DFT results

hexagonal Al₂InP₂As [P6₃mc], S_As, site fraction 1/8
functional: HSE06
calculated widest band gap in the vicinity of the Fermi level: 1.034 eV
calculated E_LUMO − E_HOMO: 0.000 eV

trigonal V₂ZnO₄ [P3m1], Vac_O[0] (site 5 of 12), 42-atom supercell
functional: r2SCAN+rVV10
electronic DOS in a window of about ±0.4 eV centered on the Fermi energy: 0.383 states/eV per atom
spin polarization ratio near the Fermi energy: 99.66 %
net spin magnetisation per cell: 24 Bohr magnetons
largest atomic spin magnetic moment: 1.965 Bohr magnetons

Ca2Ag [P-62m]
functional: PET-OMat-S (machine-learned potential)
E_f: -0.25 eV per atom

orthorhombic SnZnPAs [I2₁2₁2₁], Cd_Zn, site fraction 1/8
functional: HSE06
calculated widest band gap in the vicinity of the Fermi level: 1.091 eV
calculated E_LUMO − E_HOMO: 1.091 eV

monoclinic PbHg₂Mg₂Ge₃As₈ [C2]
functional: PBEsol
calculated E_g: 0.00 eV

orthorhombic Cu₂La₂O₅ [Pbam], As_Cu, site fraction 1/8
functional: PBEsol
energy of substitution: -0.59 eV

cubic Al₄NiCo₃Mn₈ [P4̄3m]
functional: PET-OMat-S (machine-learned potential)
Voigt–Reuss–Hill shear modulus: 93.69 GPa
Young's modulus (Voigt–Reuss–Hill average): 225.8 GPa
highest zone-center phonon frequency of the computed cell: 374.0 1/cm
isotropic Poisson ratio (VRH): 0.205
speed of sound (longitudinal, polycrystalline): 6.035 km/s
transverse sound velocity v_t of the polycrystalline aggregate: 3.677 km/s

orthorhombic NiMo₃B₃ [Cmcm], Cl_B (next to 2 B), site fraction 1/18
functional: PBEsol
electronic DOS in a window of about ±0.4 eV centered on the Fermi energy: 0.449 states/eV per atom